According to HSE06 on r²SCAN geometries, a Zn atom (bonded to 4 O; 3.67 Å from the defect) at an O vacancy holding one H (charge +1; as H on metal; the missing O was bonded to 2 In and 2 Zn; nearest metals Zn at 1.7 Å, In at 2.3 Å, Zn at 2.4 Å, In at 2.8 Å and Zn at 4.3 Å) in amorphous InGaZnO4 of low density (5.24 g/cm³) (remark: such values missed their lab check; a learned potential made the glass; includes a lasting rearrangement of the glass) has a C_Q(⁶⁷Zn) of 37.9 MHz. According to r2SCAN meta-GGA, a Zn atom (bonded to 4 O; to 3 O without the defect; 2.80 Å from the defect) at an O vacancy holding one H (charge +1; as H on metal; the missing O was bonded to 1 In and 3 Zn; nearest metals Zn at 1.9 Å, In at 2.1 Å, Zn at 2.3 Å, Zn at 2.8 Å and Zn at 3.2 Å) in amorphous indium zinc oxide with an atomic In:Zn ratio of 1:3 (remark: such values missed their lab check; a learned potential made the glass) has a C_Q(⁶⁷Zn) of -35.1 MHz and an electric field gradient asymmetry parameter of 0.67.